Simulation summary

Co4Zn3Ga7 (P63/mmc), (10-10) surface by r²SCAN+rVV10 => surface energy per unit area 1.42 J m⁻²
Y8AlSi2O16(AsO4) (P1) by r²SCAN => bulk modulus 92 GPa